Within LAK on r2SCAN geometries, MgZnO2 (Pmc2₁) with 6.25% Ga substitution for Mg (1.3×10²¹ cm⁻³) (periodically doped ordered alloy, neutral impurities, r2SCAN cell parameters from before doping, excluding SOC) (remark: the same calculation in HSE06 missed its lab check) is found to have a Burstein–Moss shift of the undoped host at the same electron concentration in the rigid-band approximation of 1.094 eV, a Drude effective mass of the dopant-free host with as many conduction electrons, modelled with rigid bands of 0.505 m_e and an unscreened plasma frequency ħω_p (rigid-band model of the undoped host, same electron density) of 1.90 eV.